Simulation summary

- perovskite SrHfS3, P substituting for S (P_S): the study of a defect (r²SCAN+rVV10, against HSE06's band edges) peak energy of the emission 0.67 eV, defect's classical barrier to capture 0.21 eV